ErSc3In2N6 (P3m1) by r2SCAN => largest atomic spin magnetic moment 2.931 Bohr magnetons
rhombohedral Mn$_2$SrBa$_2$O$_8$ (R$\bar{3}$m, No. 166), (0001)-plane biaxial strain: +1.5%, cell clamped out of plane by HSE06 => largest atomic spin magnetic moment 1.627 Bohr magnetons, E$_{strained}$ − E$_{unstrained}$ 3.381 meV atom⁻¹, mean biaxial stress (tension positive) 2.306 GPa